formula & space group & theory & mean atomic volume [Å³/atom] \\
\hline
SrAgZnAl2 & Imm2 & r2SCAN & 21.5 \\
Ti5Co4Zn & P4/mmm & r2SCAN & 13.7 \\
Cs$_2$AgPuBr$_6$ & #164 & r2SCAN+rVV10 & 34.9 \\
C$_8$H$_{11}$NO$_7$ & #2 & r2SCAN+rVV10 & 8.2 \\
Sc2HfZn3 & P4/mmm & r2SCAN & 18.2 \\
Sc$_2$NbCo$_9$ & #166 & r2SCAN & 12.9 \\
Ra$_2$NpN$_3$ & #67 & r2SCAN & 22.4 \\
NaCdP & #62 & r2SCAN & 20.9 \\